DFT results

With RPBE, we obtain for hexagonal HoMnO3 (P6_3cm) an elastic stiffness constant C33 of 289 GPa, an elastic stiffness constant C44 of 81.9 GPa and an elastic stiffness constant C66 of 53.3 GPa.